Computed values

Cs3CeHo2Te6 in C2/m / r²SCAN+rVV10 shifted to the HSE06 gap / refractive index at 589 nm normal to the ab plane 2.40 / refractive index for 589 nm light polarised at an angle of 38° to the a-axis 2.54 / index of refraction at 38° to the b-axis for a wavelength of 589 nm 2.54
MnFe4Al3 in P4/mmm / r²SCAN / bare intraband plasma frequency ħω_p 2.52 eV / minimum principal-axis bare plasma energy ħω_p,min 2.44 eV / energy of the lowest-lying plasmon 18.04 eV / percentage of solar radiation absorbed by an opaque slab 43 % / VLT (10 nm film) 21 % / spectral extent of optical hyperbolicity 0.00 eV
CsBe2GaCl6 in C2/c / r²SCAN+rVV10 / distance between the nearest beryllium and chlorine atoms 1.90 Å / distance between the nearest gallium and chlorine atoms 2.94 Å / distance between the nearest cesium and chlorine atoms 3.58 Å
Cs3PuF7 in Cm / r²SCAN+U / abs(m_spin) on Pu (SOC) 3.37 Bohr magnetons / net spin magnetic moment including spin–orbit interaction 3.85 μB per formula unit
RbK(OH)Cl in P21/m / HSE / calculated bandgap 5.41 eV
In(NH3)(NH2)F2 in P21/c / r²SCAN+rVV10 / mh at 7° to the (100) plane normal 1.1 m0 / hole effective mass along the b axis 3.9 m0 / hole effective mass mh* at 7° from [001] 23 m0
BaNiZn3 in Cmcm / r²SCAN / CIELAB lightness L* 80 / redness (a*) 2 / CIELAB yellow-blue coordinate b* 0.00 / CIELAB chroma C* 2
Y2GeSb in Cmcm / r²SCAN+rVV10 / Vzz(Ge) -11.2 ×10²¹ V/m² / germanium electric field gradient (EFG) asymmetry parameter 0.16 / unsigned quadrupole coupling constant (QCC) of Ge 53.3 MHz / highest Ge NQR frequency 8.87 MHz / Vzz(Sb) 1.16 ×10²¹ V/m² / antimony electric field gradient (EFG) asymmetry parameter 0.27
Mg3Al2Si3O12 in Ia-3d / r²SCAN / elastic shear modulus 93.7 GPa / elastic modulus 239 GPa / Poisson's ratio 0.27 / theoretical density 3.57 g/cm³ / K 175 GPa / elastic anisotropy (universal index) 0.00 [lab value: shear modulus 90 GPa (garnet), Poisson's ratio 0.27 (pyrope, 298 K), density 3.56 g/cm³ (garnet, given as specific gravity), bulk modulus 172.8 GPa (pyrope, garnet, single crystal, 298 K, adiabatic)]
RbTlSiS3 in C2/m / r²SCAN+rVV10 shifted to the HSE06 gap / refractive index in the long-wavelength limit 2.20 / optical permittivity ε_opt 4.84 / RI at 589 nm 2.31 / Δn (long-wavelength limit) 0.142 / birefringence (λ = 589 nm) 0.176 / Vd 14
Sr5Ca3Mn7TiO24 in Cm / r²SCAN+U shifted to the HSE06 gap / refractive index in the long-wavelength limit 2.55 / optical permittivity ε_opt 6.50 / RI at 589 nm 2.90 / Δn (long-wavelength limit) 0.018 / birefringence (λ = 589 nm) 0.042 / threshold energy for direct absorption of 1 per micrometer 2.34 eV
TiTaNiPt in P4mm / r²SCAN / calculated energy gap including spin-orbit interaction 0.00 eV